Simulation summary

KCuCl2 [I-42d] | GGA-PBEsol | effective mass of electrons 0.37 m_e
BaPdO3 [P6322] | SG4 (remark: doubtful) | effective mass of electrons 1.91 m_e
ordered K0.2Na0.8F [R-3m] | r²SCAN | effective mass of electrons 0.56 m_e
BaSc2HfO6 [R3] | LDA | effective mass of electrons 1.74 m_e